First-principles data

Ba<sub>4</sub>Cu<sub>3</sub>AuAs<sub>4</sub> (Imm2) by GAM (remark: doubtful: it includes the strain energy of another functional's geometry) => energy relative to the composition-weighted average of BaCuAs and BaAuAs in their P63/mmc forms 4.023 meV per atom